Computed values

| formula | symmetry | system | method | remark | formation energy per atom [eV atom⁻¹] |
|---|---|---|---|---|---|
| CaLaSi2 | Cmcm | - | HSE06 | doubtful: it includes the strain energy of another functional's geometry | -0.67 |
| V2Al3 | P4132 | - | r2SCAN+D3(BJ)-ATM | - | -0.17 |
| La8AuZn2 | C2/m | - | HSE06 | doubtful: it includes the strain energy of another functional's geometry | -0.26 |
| FrLi2As | Pmmn | - | PET-MAD-S 1.6 (machine-learned potential) | - | -0.67 |
| CdIn7Sn | Fmm2 | - | PBEsol | - | 0.01 |
| Co3Si2Ge | P-3m1 | - | mBEEF | - | -0.29 |
| Mo2S2SeTe | Pm | sheet, 1 layer | MACE-MPA-0+D3(BJ) (machine-learned potential) | - | -0.60 |
| NbW2S4Te2 | Cm | - | HSE06 | doubtful: it includes the strain energy of another functional's geometry | -0.71 |
| Sc4Rh8Zn2CdGa | I4/mmm | - | PET-MAD-S 1.6 (machine-learned potential) | - | -0.85 |
| Zr2TiZn3 | P4/mmm | - | LDA | doubtful: it includes the strain energy of another functional's geometry | -0.27 |
| Ti6TlSnC2 | Fm-3m | - | RPA@r2SCAN | - | -0.57 |
| LaCu2Zn4 | I4/mmm | - | HSE06 | doubtful: it includes the strain energy of another functional's geometry | -0.22 |